| crystal | space group | system | method | remark | result |
|---|---|---|---|---|---|
| β-Si₃N₄ | P6₃/m | H interstitial complexed with substitutional Mg on the Si site | DFT-HSE06 | shallow levels aren't counted | highest stable charge state 0 e; minimum stable charge -3 e |
| sapphire (Al₂O₃) | - | substitutional Y on the Al site complexed with substitutional C on the Al site | DFT-HSE06 | the host may rearrange around C_Al–Y_Al(+3) | pair binding energy (positive means attraction) for C_Al⁺² + Y_Al⁺¹ → (C_Al–Y_Al)⁺³ 0.48 eV |
| SrZn2Sb2 | P-3m1 | La on Sr's site | DFT-HSE06 | - | transition level ε(+1/0) measured from the VBM 0.38 eV; transition level ε(+1/0) measured down from the CBM 0.00 eV |
| cubic Y2O3 | Ia-3 | Al on Y's site next to Si on Y's site | DFT-HSE06 | the host may rearrange around Al_Y–Si_Y(+3) | pair binding energy (positive means attraction) for Fermi level at the host's own trapped hole's level 0.19 eV |
| C₆H₃Li₂N₃O₇ | P2₁ | (101) surface plane, terminated by O over Li and OH, from the bulk band edges | DFT-HSE06 | - | electron affinity (EA) 3.64 eV |
| Ga₂AuCuO₄ | P-6m2 | H interstitial | r2SCAN with HSE06 band edges | - | transition level ε(+1/0) measured from the VBM 0.77 eV; transition level ε(+1/0) measured down from the CBM 0.73 eV |
| Zr3Ru4Sb | R-3m | (01-12) surface, ending in ZrSb over 2 Ru | DFT-r2SCAN | - | work function 3.58 eV |
| WSrBa₂O₆ | R-3 | substitutional K on the Ba site, under the most favorable growth conditions for the defect | r2SCAN with HSE06 band edges | - | formation energy at the VBM for charge state +1 0.15 eV; formation energy at the VBM for charge state 0 0.99 eV; formation energy at the VBM for charge state -1 2.15 eV |
| RbSbF₆ | R-3 | (01-12) surface plane, terminated by F over F, from the bulk band edges | DFT-r2SCAN | - | electron affinity (EA) 3.92 eV |
| Cu₇YO₁₂ | Im-3 | (110) surface plane, terminated by a half layer of O over 2 O and O, from the bulk band edges | DFT-HSE06 | - | electron affinity (EA) 5.72 eV |
| LiNbO3-type SnZnO₃ | - | vacant Zn site | r2SCAN with HSE06 band edges | further charges may be stable | number of unpaired electrons in the +3 charge state 1; number of unpaired electrons in the +2 charge state 2; number of unpaired electrons in the -1 charge state 1; number of unpaired electrons in the -2 charge state 0.00 |
| zinc-blende GaP | F-43m | substitutional O on the P site complexed with substitutional N on the P site | DFT-HSE06 | - | transition level ε(+1/0) measured from the VBM 1.30 eV; transition level ε(+1/0) measured down from the CBM 0.94 eV; transition level ε(0/-1) measured from the VBM 1.39 eV; transition level ε(0/-1) measured down from the CBM 0.84 eV |
| GaAl3As4 | P-43m | Al vacancy, in the growth that favours it most | r2SCAN with HSE06 band edges | further charges may be stable | formation energy at the VBM for charge state +3 1.98 eV; formation energy at the VBM for charge state +2 2.44 eV; formation energy at the VBM for charge state +1 2.76 eV; formation energy at the VBM for charge state 0 3.40 eV; formation energy at the VBM for charge state -1 4.02 eV; formation energy at the VBM for charge state -2 4.86 eV |
| PtNbGe | Pnma | (001) surface plane, terminated by Nb over Ge | DFT-r2SCAN | - | work function 4.53 eV |
| AlBa₃As₃ | Cmce | (001) surface plane, terminated by Ba over 2 Ba, from the bulk band edges | DFT-HSE06 | - | ionization potential 3.14 eV |
| Sc₄BBi₂ | I4/mmm | (101) surface plane, terminated by Bi over Sc | DFT-r2SCAN | - | work function 4.00 eV |
| Sr2ZnBiP | P21/m | P on Bi's site, in the growth that favours it most | r2SCAN+rVV10 with HSE06 band edges | - | defect formation energy E^f for a mid-gap Fermi level 0.49 eV |
| La(H2PO2)3·H2O | P-1 | (1-10) surface, ending in H over H2O, PO, 2 H, O, PO, H, LaP and 2 O | r2SCAN+rVV10 | - | surface energy σ 0.25 J m-2 |
| Ba3Sb2O | Pbam | interstitial H | r2SCAN+rVV10 with HSE06 band edges | - | number of unpaired electrons in the +1 charge state 0.00; number of unpaired electrons in the 0 charge state 1; number of unpaired electrons in the -1 charge state 0.00 |
| TiMg₃BaN₄ | Cm | substitutional La on the Ba site | r2SCAN with HSE06 band edges | further charges may be stable | number of unpaired electrons in the +1 charge state 0.00; number of unpaired electrons in the 0 charge state 1 |
| Cu2CdSiSe3S | Cm | Mg on Cu's site, in the growth that favours it most | r2SCAN with HSE06 band edges | further charges may be stable | defect formation energy E^f for a mid-gap Fermi level 0.80 eV |
| pyrochlore Pt₂Nd₂O₇ | - | (331) surface plane, terminated by 2 O over NdPt (out of NdPt₃) and 2 O, from the bulk band edges | DFT-HSE06 | 4f levels left out | ionization potential 6.04 eV |
| MnF₅ | P2₁ | - | r2SCAN+rVV10 | - | ΔEf -2.18 eV atom⁻¹ |
| CdCu₂SiSe₂S₂ | C2 | (201) surface plane, terminated by Cu over Se, from the bulk band edges | DFT-HSE06 | - | ionization potential 5.77 eV |
| Mo₂Zr Laves phase | - | (111) surface plane, terminated by 3 Mo over Zr | DFT-r2SCAN | - | work function 4.65 eV |
| sinoite (Si₂N₂O) | - | substitutional P on the Si site | DFT-HSE06 | - | net spin magnetic moment ms at defect charge +1 0 μB; net spin magnetic moment ms at defect charge -1 0 μB |
| Er3CuSiS7 | P63 | (10-10) surface, ending in S over S and Er | DFT-r2SCAN | 4f levels left out | mean of the two principal surface stresses (tension positive) 1.1 N/m |
| zinc-blende AlAs | F-43m | C on As's site next to a vacancy of As | DFT-r2SCAN | - | metastable transition level ε(+2/+1) measured from the VBM 0.45 eV; metastable transition level ε(+1/0) measured from the VBM 0.28 eV; metastable transition level ε(0/-1) measured from the VBM 1.49 eV; metastable transition level ε(-1/-2) measured from the VBM 1.54 eV |
| Ga₂CaO₄ | Pna2₁ | (100) surface plane, terminated by O (out of 3 O) over 2 O (out of 3 O) and CaO | DFT-r2SCAN | - | ESS − EV (filled surface states) 0.64 eV; mean of the two principal surface stresses (tension positive) 0.5 N/m |
| Zr₃SiO₈ | I-42m | substitutional Al on the Zr site, Wyckoff 4d, x = 0, y = 0.5, z = 0.25 | r2SCAN with HSE06 band edges | - | number of unpaired electrons in the +1 charge state 0.00; number of unpaired electrons in the 0 charge state 1; number of unpaired electrons in the -1 charge state 0.00 |
| Zn₂Cd₂TeSe₃ | C2 | neutral vacant Se site, Wyck. 2b, frac. coords. 0 0.74 0.5, Se-rich environment | r2SCAN+rVV10 | - | E_f (unrelaxed) 4.18 eV; net magnetic moment change Δμ 0.0 μB |
| zircon-type ScAsO₄ | I4₁/amd | substitutional Mo on the As site, under the most favorable growth conditions for the defect | r2SCAN with HSE06 band edges | - | defect formation energy E^f for a mid-gap Fermi level 0.28 eV |